Calculated properties

formula & symmetry & system & theory & remark & electron effective mass [m_e] \\
\hline
monoclinic Cd$_{3}$BiCl$_{3}$ & Pm & - & r2SCAN+D4 & doubtful: the cells may differ in a second way, such as a distortion that only some of them made, so their differences needn't come from the stated change & 0.32 \\
CsSrBi & P4/nmm & at 2 GPa & PBEsol+D3(BJ) & - & 0.17 \\
orthorhombic SnO & Pmn2$_{1}$ & +5.4% shear strain between [001] and [010] & DFT (r2SCAN) & doubtful: the differences between the cells may be largely numerical noise or rounding & 0.35 \\
delafossite YCuO$_{2}$ & R$\bar{3}$m & +3% biaxial strain in the (0001) plane & DFT (r2SCAN) & - & 0.68 \\
tetragonal Cs$_{2}$InF$_{5}$ & P4/mmm & - & hybrid DFT (HSE06) & - & 0.57 \\
C4H16Cl6N2Pt & Immm & -2.4% uniaxial strain along [100] & rVV10 & doubtful & 1.41 \\
C4H5NO4Se & P-1 & - & rVV10 & doubtful & 1.86 \\
Al4B3P3As4 & R3m & +0.75% uniaxial strain along [0001] & SCAN & - & 0.32 \\
C8H7ClO2Ru & P-1 & +3% biaxial strain in the (001) plane & DFT (r2SCAN) & - & 2.97 \\
rhombohedral Ba$_{2}$AuO$_{2}$F & R$\bar{3}$m & - & TASK & - & 0.76 \\
hexagonal MgSnSeTe & P6$_{3}$mc & on the lattice of CdSnSeTe & DFT (LDA) & - & 0.35 \\
zircon-type ScPO$_{4}$ & - & - & mBJ & doubtful & 6.77 \\